Computed values

[DD-RSH-CAM] ZB indium(III) phosphide, O_{P} center (remark: not converged with the cell's size; this method missed its lab check on levels): zero-phonon transition energy for hole capture by the q = 0 defect = 0.97 eV, dFC (hole capture, initial charge state 0) = 0.14 eV, avg. phonon energy (h⁺ capture at q = 0) = 29 meV, lower bound on the electron–phonon coupling strength (Huang–Rhys S) for hole capture at defect charge 0 = 4.8, classical nonradiative hole-trapping barrier (defect charge 0 before capture) = 1.24 eV, luminescence band maximum for radiative capture of a hole by the defect with charge 0 = 0.83 eV
[DD-RSH-CAM] diamond cubic silicon (Fd-3m), Ni_{Si} center (remark: this method missed its lab check on levels): zero-phonon line (ZPL) for electron capture at q = 0 = 0.66 eV, Franck–Condon relaxation energy on electron trapping by the 0 charge state = 0.15 eV, mean phonon energy Eph for capture of an electron by the 0 charge state = 39 meV, lower bound on the Huang–Rhys factor S for electron capture in charge state 0 = 3.7, classical electron capture barrier ΔEb (initial charge 0) = 0.45 eV, luminescence peak if a centre of charge 0 captures an electron radiatively = 0.51 eV